First-principles data

Compound & Case & Functional & Remark & Result \\
\hline
amorphous Ga$_{2}$O$_{3}$ & O vacancy holding two H (charge +1; as one H on metal and a hydroxyl; the missing O was bonded to 3 Ga; nearest metals Ga at 1.9 Å, Ga at 1.9 Å, Ga at 2.5 Å, Ga at 3.3 Å and Ga at 3.5 Å) & LAK on r2SCAN geometries & not checked against measurements; a learned potential made the glass; this form is never the stable one in HSE06 & standard deviation of the whole ESR pattern from In, Ga and H hyperfine splittings 156.1 mT; standard deviation of the whole ESR pattern from In, Ga and H hyperfine splittings (without the nucleus that adds most) 8.3 mT; participation ratio of the spin (as a share of a cell of about 180 atoms) 0.024 \\
reduced-density amorphous InGaZnO$_{4}$ (ρ = 4.75 g cm⁻³) & O vacancy holding two H (charge +1; as two H on metals; the missing O was bonded to 2 In and 1 Ga; nearest metals Ga at 1.7 Å, In at 2.0 Å, In at 2.4 Å, Ga at 3.3 Å and Zn at 3.9 Å) & HSE06 on r2SCAN geometries & not checked against measurements; a learned potential made the glass; the structure isn't a minimum in HSE06; this form is never the stable one in HSE06 & standard deviation of the whole ESR pattern from In, Ga and H hyperfine splittings 29.1 mT; standard deviation of the whole ESR pattern from In, Ga and H hyperfine splittings (without the nucleus that adds most) 21.8 mT; participation ratio of the spin (as a share of a cell of about 170 atoms) 0.021 \\
amorphous ternary oxide containing indium and gallium in a mole ratio of 1 to 5 & O vacancy holding two H (charge +1; as two H on metals; the missing O was bonded to 1 In and 3 Ga; nearest metals Ga at 2.1 Å, Ga at 2.3 Å, In at 2.3 Å, Ga at 2.9 Å and In at 3.6 Å) & r2SCAN meta-GGA & not checked against measurements; a learned potential made the glass; the structure isn't a minimum in HSE06; this form is never the stable one in HSE06 & standard deviation of the whole ESR pattern from In, Ga and H hyperfine splittings 23.0 mT; standard deviation of the whole ESR pattern from In, Ga and H hyperfine splittings (without the nucleus that adds most) 8.1 mT; participation ratio of the spin (as a share of a cell of about 180 atoms) 0.020 \\
amorphous In-Zn oxide (In:Zn = 1:2) & O vacancy (charge +1; the missing O was bonded to 2 In and 2 Zn; nearest metals In at 1.7 Å, Zn at 2.2 Å, Zn at 2.5 Å, In at 2.6 Å and Zn at 2.9 Å) & r2SCAN meta-GGA & not checked against measurements; a learned potential made the glass; it may ionize in a larger cell; this form is never the stable one in HSE06 & standard deviation of the whole ESR pattern from In, Ga and H hyperfine splittings 271.8 mT; standard deviation of the whole ESR pattern from In, Ga and H hyperfine splittings (without the nucleus that adds most) 8.7 mT; participation ratio of the spin (as a share of a cell of about 160 atoms) 0.057 \\
amorphous multicomponent oxide with In, Ga and Zn cations in a mole ratio of 3:1:2 & O vacancy (charge +1; the missing O was bonded to 2 In, 1 Ga and 1 Zn; nearest metals Ga at 1.8 Å, In at 2.2 Å, In at 2.6 Å, Zn at 2.7 Å and Ga at 3.7 Å) & r2SCAN meta-GGA & not checked against measurements; a learned potential made the glass; it may ionize in a larger cell; this form is never the stable one in HSE06 & standard deviation of the whole ESR pattern from In, Ga and H hyperfine splittings 104.5 mT; standard deviation of the whole ESR pattern from In, Ga and H hyperfine splittings (without the nucleus that adds most) 22.3 mT; participation ratio of the spin (as a share of a cell of about 170 atoms) 0.032 \\
amorphous multicomponent oxide with In, Ga and Zn cations in a mole ratio of 1:3:2 & O vacancy (charge +1; the missing O was bonded to 2 Ga and 1 Zn; nearest metals Zn at 2.0 Å, Ga at 2.3 Å, Ga at 2.4 Å, Ga at 3.0 Å and In at 3.4 Å) & HSE06 on r2SCAN geometries & not checked against measurements; a learned potential made the glass; this form is never the stable one in HSE06 & standard deviation of the whole ESR pattern from In, Ga and H hyperfine splittings 277.4 mT; standard deviation of the whole ESR pattern from In, Ga and H hyperfine splittings (without the nucleus that adds most) 31.0 mT; participation ratio of the spin (as a share of a cell of about 170 atoms) 0.046 \\
amorphous In-Ga oxide (In:Ga = 1:2) & O vacancy (charge +1; the missing O was bonded to 2 In and 1 Ga; nearest metals Ga at 1.9 Å, In at 2.7 Å, Ga at 3.0 Å, Ga at 3.2 Å and In at 3.2 Å) & HSE06 on r2SCAN geometries & not checked against measurements; a learned potential made the glass; it may ionize in a larger cell; this form is never the stable one in HSE06 & standard deviation of the whole ESR pattern from In, Ga and H hyperfine splittings 162.6 mT; standard deviation of the whole ESR pattern from In, Ga and H hyperfine splittings (without the nucleus that adds most) 21.0 mT; participation ratio of the spin (as a share of a cell of about 180 atoms) 0.018 \\
amorphous ternary oxide containing gallium and zinc in a mole ratio of 1 to 1 & O vacancy (charge +1; the missing O was bonded to 2 Ga and 1 Zn; nearest metals Ga at 1.6 Å, Zn at 2.6 Å, Ga at 2.7 Å, Ga at 3.1 Å and Zn at 3.2 Å) & HSE06 on r2SCAN geometries & not checked against measurements; a learned potential made the glass; this form is never the stable one in HSE06 & standard deviation of the whole ESR pattern from In, Ga and H hyperfine splittings 173.3 mT; standard deviation of the whole ESR pattern from In, Ga and H hyperfine splittings (without the nucleus that adds most) 3.9 mT; participation ratio of the spin (as a share of a cell of about 160 atoms) 0.021 \\
amorphous ternary oxide containing gallium and zinc in a mole ratio of 1 to 5 & O vacancy holding one H (charge 0; as H on metal; the missing O was bonded to 1 Ga and 2 Zn; nearest metals Ga at 1.6 Å, Zn at 2.1 Å, Zn at 2.9 Å, Zn at 3.1 Å and Zn at 3.5 Å) & LAK on r2SCAN geometries & not checked against measurements; a learned potential made the glass; this form is never the stable one in HSE06 & standard deviation of the whole ESR pattern from In, Ga and H hyperfine splittings 1.2 mT; standard deviation of the whole ESR pattern from In, Ga and H hyperfine splittings (without the nucleus that adds most) 0.6 mT; participation ratio of the spin (as a share of a cell of about 150 atoms) 0.051 \\
amorphous In$_{2}$O$_{3}$ & O vacancy (charge +1; the missing O was bonded to 3 In; nearest metals In at 1.9 Å, In at 2.0 Å, In at 2.9 Å, In at 3.6 Å and In at 3.7 Å) & HSE06 on r2SCAN geometries & not checked against measurements; a learned potential made the glass; it may ionize in a larger cell; this form is never the stable one in HSE06 & standard deviation of the whole ESR pattern from In, Ga and H hyperfine splittings 292.8 mT; standard deviation of the whole ESR pattern from In, Ga and H hyperfine splittings (without the nucleus that adds most) 151.8 mT; participation ratio of the spin (as a share of a cell of about 180 atoms) 0.053 \\
amorphous Ga-Zn oxide (Ga:Zn = 1:2) & O vacancy (charge +1; the missing O was bonded to 1 Ga and 3 Zn; nearest metals Ga at 1.7 Å, Zn at 1.8 Å, Zn at 2.6 Å, Zn at 2.6 Å and Zn at 3.5 Å) & HSE06 on r2SCAN geometries & not checked against measurements; a learned potential made the glass; this form is never the stable one in HSE06 & standard deviation of the whole ESR pattern from In, Ga and H hyperfine splittings 72.9 mT; standard deviation of the whole ESR pattern from In, Ga and H hyperfine splittings (without the nucleus that adds most) 2.1 mT; participation ratio of the spin (as a share of a cell of about 160 atoms) 0.038 \\
amorphous multicomponent oxide with In, Ga and Zn cations in a mole ratio of 2:1:2 & O vacancy holding one H (charge 0; as H on metal; the missing O was bonded to 3 In and 1 Ga; nearest metals Ga at 1.8 Å, In at 2.4 Å, In at 2.5 Å, In at 2.6 Å and Ga at 3.4 Å) & r2SCAN meta-GGA & not checked against measurements; a learned potential made the glass; it may ionize in a larger cell; this form is never the stable one in HSE06 & standard deviation of the whole ESR pattern from In, Ga and H hyperfine splittings 144.6 mT; standard deviation of the whole ESR pattern from In, Ga and H hyperfine splittings (without the nucleus that adds most) 24.4 mT; participation ratio of the spin (as a share of a cell of about 160 atoms) 0.025 \\
amorphous multicomponent oxide with In, Ga and Zn cations in a mole ratio of 1:1:4 & interstitial H (charge 0; as H on metal; nearest metals Zn at 1.8 Å, Zn at 2.1 Å, Ga at 2.4 Å, Zn at 2.4 Å and Zn at 2.9 Å) & HSE06 on r2SCAN geometries & not checked against measurements; a learned potential made the glass; this form is never the stable one in HSE06 & standard deviation of the whole ESR pattern from In, Ga and H hyperfine splittings 19.1 mT; standard deviation of the whole ESR pattern from In, Ga and H hyperfine splittings (without the nucleus that adds most) 3.6 mT; participation ratio of the spin (as a share of a cell of about 160 atoms) 0.034 \\
amorphous multicomponent oxide with In, Ga and Zn cations in a mole ratio of 1:1:2 & O vacancy (charge +1; the missing O was bonded to 1 In, 1 Ga and 2 Zn; nearest metals In at 1.8 Å, Zn at 2.4 Å, Zn at 2.4 Å, Ga at 2.7 Å and Zn at 3.4 Å) & LAK on r2SCAN geometries & not checked against measurements; a learned potential made the glass; this form is never the stable one in HSE06 & standard deviation of the whole ESR pattern from In, Ga and H hyperfine splittings 483.5 mT; standard deviation of the whole ESR pattern from In, Ga and H hyperfine splittings (without the nucleus that adds most) 3.0 mT; participation ratio of the spin (as a share of a cell of about 160 atoms) 0.035 \\
amorphous multicomponent oxide with In, Ga and Zn cations in a mole ratio of 1:3:6 & O vacancy holding one H (charge 0; as H on metal; the missing O was bonded to 2 Ga and 1 Zn; nearest metals Ga at 1.8 Å, Zn at 2.0 Å, Ga at 2.4 Å, Zn at 2.5 Å and Zn at 3.1 Å) & r2SCAN meta-GGA & not checked against measurements; a learned potential made the glass; it may ionize in a larger cell; this form is never the stable one in HSE06 & standard deviation of the whole ESR pattern from In, Ga and H hyperfine splittings 41.1 mT; standard deviation of the whole ESR pattern from In, Ga and H hyperfine splittings (without the nucleus that adds most) 3.7 mT; participation ratio of the spin (as a share of a cell of about 150 atoms) 0.055 \\
amorphous ternary oxide containing gallium and zinc in a mole ratio of 5 to 1 & O vacancy holding one H (charge 0; as H on metal; the missing O was bonded to 2 Ga and 2 Zn; nearest metals Zn at 1.8 Å, Ga at 1.9 Å, Zn at 2.2 Å, Ga at 2.3 Å and Ga at 3.2 Å) & r2SCAN meta-GGA & not checked against measurements; a learned potential made the glass; this form is never the stable one in HSE06 & standard deviation of the whole ESR pattern from In, Ga and H hyperfine splittings 65.7 mT; standard deviation of the whole ESR pattern from In, Ga and H hyperfine splittings (without the nucleus that adds most) 16.8 mT; participation ratio of the spin (as a share of a cell of about 170 atoms) 0.042 \\
amorphous multicomponent oxide with In, Ga and Zn cations in a mole ratio of 1:2:1 & O vacancy holding one H (charge 0; as H on metal; the missing O was bonded to 2 In, 1 Ga and 1 Zn; nearest metals In at 1.7 Å, Zn at 1.9 Å, Ga at 2.5 Å, In at 2.7 Å and Zn at 3.9 Å) & r2SCAN meta-GGA & not checked against measurements; a learned potential made the glass; this form is never the stable one in HSE06 & standard deviation of the whole ESR pattern from In, Ga and H hyperfine splittings 303.3 mT; standard deviation of the whole ESR pattern from In, Ga and H hyperfine splittings (without the nucleus that adds most) 23.7 mT; participation ratio of the spin (as a share of a cell of about 170 atoms) 0.056 \\
amorphous multicomponent oxide with In, Ga and Zn cations in a mole ratio of 1:4:1 & O vacancy holding one H (charge 0; as H on metal; the missing O was bonded to 1 In, 1 Ga and 2 Zn; nearest metals Zn at 1.7 Å, Zn at 1.9 Å, Ga at 2.2 Å, In at 2.4 Å and Ga at 3.5 Å) & r2SCAN meta-GGA & not checked against measurements; a learned potential made the glass; this form is never the stable one in HSE06 & standard deviation of the whole ESR pattern from In, Ga and H hyperfine splittings 70.2 mT; standard deviation of the whole ESR pattern from In, Ga and H hyperfine splittings (without the nucleus that adds most) 14.4 mT; participation ratio of the spin (as a share of a cell of about 170 atoms) 0.040 \\
amorphous multicomponent oxide with In, Ga and Zn cations in a mole ratio of 4:1:1 & O vacancy (charge +1; the missing O was bonded to 3 In; nearest metals In at 1.8 Å, In at 2.3 Å, In at 2.7 Å, In at 3.8 Å and In at 3.9 Å) & HSE06 on r2SCAN geometries & not checked against measurements; a learned potential made the glass; it may ionize in a larger cell; this form is never the stable one in HSE06 & standard deviation of the whole ESR pattern from In, Ga and H hyperfine splittings 239.8 mT; standard deviation of the whole ESR pattern from In, Ga and H hyperfine splittings (without the nucleus that adds most) 148.2 mT; participation ratio of the spin (as a share of a cell of about 170 atoms) 0.069 \\